Computed values

With PET-OMat-S (machine-learned potential), we obtain for monoclinic Ru4IrRh3Co2 intermetallic [C2] a formation energy of 0.07 eV/atom.
Calculations on orthorhombic Ni6Co2Cu3Al intermetallic [Immm] with r2SCAN (remark: doubtful: it includes the strain energy of another functional's geometry) yield a formation energy of -0.07 eV/atom.
Calculations on orthorhombic Rb3 S2 Se2 Ta1 [Fmm2] with PBEsol yield a formation energy of -1.17 eV/atom.
With LDA, we obtain for Cs3RbGe2Cl6Br2 [Amm2] (remark: doubtful: it includes the strain energy of another functional's geometry) a formation energy of -1.81 eV/atom.
With PET-OMAD-S (machine-learned potential), we obtain for monoclinic B1 C1 P2 Ru4 Y2 [C2/m] a formation energy of -0.73 eV/atom.
With HSE06, we obtain for Y8Al [I4/mmm] (remark: doubtful: it includes the strain energy of another functional's geometry) a formation energy of 0.00 eV/atom.
Calculations on monoclinic Pb4 S1 Se3 [C2/m] with LDA (remark: doubtful: it includes the strain energy of another functional's geometry) yield a formation energy of -0.52 eV/atom.
With HSE06, we obtain for InGaAl4Sb6 [Cm] a formation energy of -0.26 eV/atom.
With vdW-DF3-opt2, we obtain for monoclinic C1 S1 Sc6 Zn2 [C2/m] a formation energy of -0.75 eV/atom.
Calculations on monoclinic As3 B4 Ge4 P1 Si4 [P2] with PET-OMat-S (machine-learned potential) yield a formation energy of -0.01 eV/atom.
Calculations on tetragonal As1 Ca1 P1 Pd2 [I4mm] with PBEsol yield a formation energy of -0.84 eV/atom.
Calculations on tetragonal ZrAu intermetallic [P4/nmm] with PBEsol yield a formation energy of -0.58 eV/atom.
Calculations on hexagonal Ti3Ir2RhIn3 intermetallic [P-62m] with PBEsol yield a formation energy of -0.52 eV/atom.
With LDA, we obtain for hexagonal As1 C2 Ga1 Mn4 [P-6m2] (remark: doubtful: it includes the strain energy of another functional's geometry) a formation energy of -0.12 eV/atom.
Calculations on rhombohedral Al3 As5 Ga3 P1 [R3] with LDA (remark: doubtful: it includes the strain energy of another functional's geometry) yield a formation energy of -0.42 eV/atom.
Calculations on CaCO3 [P-1] with PBEsol yield a formation energy of -2.34 eV/atom. Experiment gives CaCO3 (marble (calcite), R-3c) a formation enthalpy of -1207 kJ/mol (298 K).